{"formula": "methyl-terminated OSG (SiCOH) with Me/Si ≈ 0.67 (Si27C18O45H54 cell)", "case": "reaction Si-O + HBr → Si-Br + H-O of one molecule with one Si-O bond, at a typical Si–O–Si linkage of 150°, breaking bond 1.62 Å, target Si bonded to 3 O and 1 C, leaving O to 2 Si", "xc": "transition-state theory on r2SCAN+rVV10", "remark": "not checked against measurements; the glass is a bond-switching model; rough, as the saddle's unstable mode wasn't resolved; no tunnelling or back reaction", "common logarithm of the preexponential factor A in s⁻¹ (T = 900 °C, zero-point contribution included)": 11.1}
{"formula": "ZrO2", "sg": "No. 137", "case": "tetragonal structure, in tension along [001], other stresses relaxed", "xc": "RPBE", "remark": "the same calculation in r2SCAN missed its lab check; in r2SCAN an instability sets in before the peak", "ideal strength in tension (first peak of the true stress vs. strain curve) [GPa]": 10.5}
{"formula": "N-site Cl substitutional in a freestanding hexagonal BN sheet", "xc": "rev-vdW-DF2", "remark": "a further charge may be stable", "most stable charge state for EF at midgap [e]": 0.00}
{"formula": "single Cu adatom at a close-packed step on Cu(100) with Ta in every other edge site", "xc": "PBEsol", "remark": "the added element's arrangement is assumed", "ΔE(terrace → step foot) [eV]": -0.475}